Within r2SCAN+rVV10, monoclinic barium copper sulfide Ba<sub>2</sub>Cu<sub>2</sub>S<sub>3</sub> in C2/m, #12 is found to have a net spin moment of 0.00 Bohr magnetons per atom.